ordered Ge$_{0.5}$Si$_{0.5}$O$_{2}$ (Cmmm), -2% equibiaxial strain in (001) by HSE => computed E$_{g}$ 5.59 eV